{"formula": "filled β-Mn-type Pd2Mo3N", "case": "(001) facet, 5.1 Å film", "xc": "DFT-PBEsol", "DOS near E_F (about ±0.2 eV) [states/eV per atom]": 1.072}
{"formula": "Ag2Pd5Sc", "case": "(100) slab, about 8 Å thick ({110} on the underlying tetragonal axes), with Cu for the outermost Ag", "xc": "HSE12", "DOS near E_F (about ±0.2 eV) [states/eV per atom]": 0.224}
{"formula": "monoclinic Ca2RhGeSn", "sg": "C2/m, monoclinic", "case": "(010) facet, 4.4 Å film", "xc": "DFT-r2SCAN", "DOS near E_F (about ±0.2 eV) [states/eV per atom]": 0.753}
{"formula": "orthorhombic MoHfGe", "sg": "Pnma, orthorhombic", "case": "(100) facet, 3.5 Å film", "xc": "DFT-HSE06", "DOS near E_F (about ±0.2 eV) [states/eV per atom]": 0.553}
{"formula": "triclinic Mo6Nb2Ti", "sg": "P-1, triclinic", "case": "(010) facet, 13.3 Å film", "xc": "mTASK", "DOS near E_F (about ±0.2 eV) [states/eV per atom]": 0.702}
{"formula": "tetragonal CuPd2Ta", "sg": "P4/mmm, tetragonal", "xc": "r2SCAN+SOC", "DOS near E_F (about ±0.2 eV) [states/eV per atom]": 0.545, "average v_F [10⁵ m/s]": 4.792}
{"formula": "PtRhMnMg", "case": "(110) slab, about 9 Å thick, with Li for the outermost Mg", "xc": "HISS", "remark": "doubtful", "DOS near E_F (about ±0.2 eV) [states/eV per atom]": 0.198}
{"formula": "trigonal CuPd2Pt3", "sg": "P-3m1, trigonal", "case": "(10-10) facet, 4.7 Å film", "xc": "DFT (LDA)", "DOS near E_F (about ±0.2 eV) [states/eV per atom]": 1.599}
{"formula": "Sc3RhNi2", "sg": "P4/mmm", "xc": "r2SCAN+rVV10", "DOS near E_F (about ±0.2 eV) [states/eV per atom]": 0.505}
{"formula": "orthorhombic trimanganese silicide", "sg": "Pmmn, orthorhombic", "case": "(100) facet, 4.1 Å film", "xc": "DFT-r2SCAN", "DOS near E_F (about ±0.2 eV) [states/eV per atom]": 1.006, "spin polarisation near the Fermi level [%]": 14.66, "largest local magnetic moment (spin contribution) [μB]": 2.934}
{"formula": "hexagonal Rh3Ru4", "sg": "P6_3/m, hexagonal", "case": "(0001) facet, 10.7 Å film", "xc": "DFT (LDA)", "DOS near E_F (about ±0.2 eV) [states/eV per atom]": 1.353}
{"formula": "URuB4", "sg": "Cmmm", "case": "(010) surface, 14.0 Å film", "xc": "DFT-r2SCAN", "DOS near E_F (about ±0.2 eV) [states/eV per atom]": 0.921}